Calculated properties

| formula | space group | case | theory | minimum optical phonon frequency ω_min at the Γ point (imaginary modes negative) [1/cm] |
|---|---|---|---|---|
| trigonal Mg₃Zn₃Se₄Te₂ | No. 156 | - | PET-OMat-S (machine-learned potential) | 23.40 |
| tetragonal SrCu₂SiSe₄ | No. 121 | in the CaCu₂SiSe₄ lattice | DFT-r2SCAN | 18.60 |